Within DFT-PBEsol, LiYOS (P4/nmm, no. 129) (remark: doubtful) is found to have a directionally averaged hole effective mass (harmonic mean) of 0.701 mₑ.

Within mBJ, BaSrZnSeO6 (F-43m, no. 216) is found to have a directionally averaged hole effective mass (harmonic mean) of 1.533 mₑ.

Within DFT (r2SCAN), InGa4N5 (indium gallium nitride) (I-4m2, no. 119) (remark: doubtful) is found to have a directionally averaged hole effective mass (harmonic mean) of 0.341 mₑ.

Within DFT (r2SCAN), CsSnFBr2 (P2_1/m, no. 11) (remark: doubtful) is found to have a directionally averaged hole effective mass (harmonic mean) of 1.138 mₑ.